Simulation summary

Na5USe5 (space group C2/m, monoclinic); r2SCAN+rVV10 shifted to the HSE06 gap; index of refraction at 589 nm along a principal axis tilted 10° from a: 2.70; RI at 589 nm (29° from the c axis): 2.83; index of refraction at 589 nm for light polarized almost perpendicular to the ac-plane: 3.07
CsRb2SiF7 (space group P4/mbm, tetragonal); r2SCAN shifted to the HSE06 gap; index of refraction at 589 nm for light polarized perpendicular to the c-axis: 1.45; real part of the refractive index for E ∥ c at 589 nm: 1.46